Computed values

LDA predicts that polar orthorhombic (Pca21) ZrO2 with Sc on 12.5% of the cation sites and compensating vacancies on 3.12% of the O sites (clamped to the polar phase's (001) plane at +2% biaxial strain, in its own lowest orientation, one quasi-random Zr28Sc4O62 cell) (remark: not checked against measurements; the polar phase is strongly distorted) has an energy relative to the polar Pca21 film of -12.9 meV per formula unit.
HSE06 on r2SCAN+rVV10 geometries gives m-phase Hf0.5Zr0.5O2 (P21/c), uncompensated V_O site fraction 1.56% (+2% biaxial strain relative to the polar phase's (111) plane, lowest-energy orientation for this phase, one Hf16Zr16O63 SQS cell) (remark: not checked against measurements) an energy relative to the polar Pca21 film of -10.3 meV per formula unit.
r2SCAN predicts that polar Pca2₁ ZrO2 containing Y on 12.5% of cation sites together with compensating O-site vacancies on 3.12% of O sites (+2% biaxial strain relative to the polar phase's (001) plane, lowest-energy orientation for this phase, one Zr28Y4O62 SQS cell) (remark: not checked against measurements; a more distorted form of the stress-free polar phase is lower) has an energy relative to the polar Pca21 film of -16.1 meV per formula unit.
PBEsol gives Hf0.5Zr0.5O2 (Pca2₁) doped with Sn at 6.25% of the cation sublattice (-2% biaxial strain relative to the polar phase's (111) plane, lowest-energy orientation for this phase, one Hf15Zr15Sn2O64 SQS cell) (remark: not checked against measurements) an energy relative to the polar Pca21 film of -0.4 meV per formula unit.
LDA gives antipolar orthorhombic (Pbca) ZrO2 with Er on 6.25% of the cation sites and compensating vacancies on 1.56% of the O sites (clamped to the polar phase's (001) plane at 0% biaxial strain, in its own lowest orientation, one quasi-random Zr30Er2O63 cell) (remark: not checked against measurements) an energy relative to the polar Pca21 film of -7.8 meV per formula unit.
HSE06 on r2SCAN+rVV10 geometries predicts that polar orthorhombic (Pca21) ZrO2 with Zn on 3.12% of the cation sites and compensating vacancies on 1.56% of the O sites (clamped to the polar phase's (001) plane at 0% biaxial strain, in its own lowest orientation, one quasi-random Zr31ZnO63 cell) (remark: not checked against measurements) has an energy relative to the polar Pca21 film of 0.0 meV per formula unit.
r2SCAN+rVV10 gives monoclinic (P21/c) HfO2 with Al on 12.5% of the cation sites and compensating vacancies on 3.12% of the O sites (clamped to the polar phase's (001) plane at 0% biaxial strain, in its own lowest orientation, one quasi-random Hf28Al4O62 cell) (remark: not checked against measurements; a more distorted form of the stress-free polar phase is lower) an energy relative to the polar Pca21 film of -49.7 meV per formula unit.
r2SCAN+rVV10 gives polar Pca2₁ ZrO2 containing La on 6.25% of cation sites together with compensating O-site vacancies on 1.56% of O sites (+2% biaxial strain relative to the polar phase's (001) plane, lowest-energy orientation for this phase, one Zr30La2O63 SQS cell) (remark: not checked against measurements) an energy relative to the polar Pca21 film of -14.1 meV per formula unit.
r2SCAN+rVV10 gives Hf0.5Zr0.5O2:Y,Ta (6.25 and 6.25 cat%, respectively) in the monoclinic P21/c phase (0% biaxial strain relative to the polar phase's (001) plane, lowest-energy orientation for this phase, one Hf14Zr14Y2Ta2O64 SQS cell) (remark: not checked against measurements) an energy relative to the polar Pca21 film of -27.8 meV per formula unit.
r2SCAN+rVV10 predicts that orthorhombic antipolar Hf0.5Zr0.5O2 (space group No. 61, Pbca) containing barium on 3.12% of its cation sites and charge-balancing oxygen vacancies on 1.56% of its O sites (-2% biaxial strain relative to the polar phase's (001) plane, lowest-energy orientation for this phase, one Zr16Hf15BaO63 SQS cell) (remark: not checked against measurements) has an energy relative to the polar Pca21 film of -46.2 meV per formula unit.
PBEsol predicts that P21/c Hf0.5Zr0.5O2 with 3.12% of the cations replaced by Sr, charge-balanced by O vacancies at 1.56% site concentration (+1% biaxial strain relative to the polar phase's (001) plane, lowest-energy orientation for this phase, one Zr16Hf15SrO63 SQS cell) (remark: not checked against measurements) has an energy relative to the polar Pca21 film of -41.2 meV per formula unit.
r2SCAN gives orthorhombic ZrO2 (space group Pbca, antipolar) (epitaxial constraint: polar phase (011), biaxial strain -2%, orientation chosen by lowest energy for this phase) (remark: not checked against measurements) an energy relative to the polar Pca21 film of -15.2 meV per formula unit.